Calculated properties

- Al vacancy on Al/V-terminated D022 Al3V(112), unreconstructed: DFT-PBEsol (remark: not checked against measurements; its lowest form is V vacancy plus V on Al's site; uses lower magnetic states in which it wasn't relaxed; this ideal face wouldn't be stable in equilibrium) effective formation energy at 300 °C relative to the stoichiometric bulk crystal 1.21 eV
- near-interfacial O_i defect in an a-Al2O3/a-InGa3Zn2O8 stack, 1.2 Å into the amorphous Al2O3 from interface 2, bonded to 1 Ga + 1 O + 1 Zn at charge +2, bonded to 2 Al + 1 Zn at charge -2: DFT-HSE06 (remark: one site in one model) total spin magnetic moment (q = -1) 1 Bohr magnetons, nearest-neighbor distance of the O atom, to Al, charge state -1 1.82 Å, atomic charge of O in the intrinsic atomic orbital basis, charge state -1 -0.83 e, Hirshfeld spin population of the most spin-polarized atom, O, charge state -1 0.58 Bohr magnetons
- gaseous SiHEt3⁺, doublet, cation of: triethylsilane: ωB97X-D3(BJ) lowest Hirshfeld spin population on one ethyl ligand 0.05, highest Hirshfeld spin population on one ethyl ligand 0.69
- Co(acac)2 adsorbed on Al/Co-terminated CoAl(110), acac: acetylacetonate: optB88-vdW//rev-vdW-DF2 (remark: the same calculation in rev-vdW-DF2 missed its lab check on binding energies) adsorption free energy in the harmonic approximation at 200 °C and 10 Pa -0.84 eV, adsorption free energy in the harmonic approximation at 300 °C and 10 Pa -0.47 eV, adsorption free energy in the harmonic approximation at 400 °C and 10 Pa -0.11 eV
- monoclinic (P21/c) ZrO2 with Si on 12.5% of the cation sites, with the dopants filling adjacent cation planes in turn, normal to the polar phase's c axis, stress-free, Zr28Si4O64 cell: DFT (LDA) (remark: not checked against measurements; the monoclinic phase is strongly distorted) computed E_gap (counting any defect levels) 3.6 eV
- amorphous In-Ga-Zn-O (In:Ga:Zn = 3:2:1), O atom (bonded to 3 In and 1 Ga; 3.33 Å from the defect) at an O vacancy holding one H (charge +1; as H on metal; the missing O was bonded to 3 In and 1 Ga; nearest metals In at 1.9 Å, In at 2.2 Å, In at 2.6 Å, Ga at 2.7 Å and In at 3.8 Å): DFT-r2SCAN (remark: not checked against measurements; a learned potential made the glass; without the cell's charged background, about 0.2 eV higher per unit of positive charge; with the core hole its sign may differ) initial-state oxygen 1s core-electron binding energy minus its mean value in the film without defects 0.19 eV, initial-state O 1s core-level shift (CLS) from the same atom's binding energy in the pristine structure -0.23 eV
- Si (silicon), substitutional Tc atom, charge 0, spin 1/2, about D2d symmetry, nucleus: Si with 4 Si at 2.35 to 2.36 Å, 3.87 Å from the atom with the most spin, mean of 8 alike: r2SCAN on HSE06 geometries (remark: the isotropic part lacks core polarization) Fermi-contact hyperfine coupling a for silicon-29 -2.06 MHz, ²⁹Si anisotropic hyperfine parameter b (with A∥ = a + 2b) -0.84 MHz
- β-Si3N4(0001) surface terminated with 6.0 OH nm⁻² and 6.0 NH nm⁻², reaction N-H* + RuO4 → N-RuO3(OH)*, slab cell with a surface area of 1.50 nm²: rev-vdW-DF2//r2SCAN+rVV10 (remark: r2SCAN+rVV10 missed its lab check on barriers; a lower path may exist; the slab has a lower form) activation barrier from the adsorbed state 2.25 eV, TS energy relative to separated reactants 1.93 eV